theta-Al2Cu (I4/mcm) / DFT-r2SCAN (remark: doubtful: it includes the strain energy of another functional's geometry) / heat of formation -0.15 eV per atom; vs measured: formation enthalpy = -9.75 kcal/mol (298 K)
monoclinic SnGe₁₀Si (Pm, no. 6) / PET-OMAD-S (machine-learned potential) / Debye temperature from elastic wave velocities 303.4 K
orthorhombic In₂Cu₂AgNi₃ (Pmm2, no. 25) / PET-OMat-S (machine-learned potential) / lowest ω_opt(Γ) (< 0 if imaginary) 88.03 1/cm
AgCuAl (C2/m), +3% biaxial strain in the (001) plane, other dimensions held / PET-OMAD-S (machine-learned potential) / E_strained − E_unstrained 18.86 meV/atom / avg. in-plane stress (+ = tension) 6.552 GPa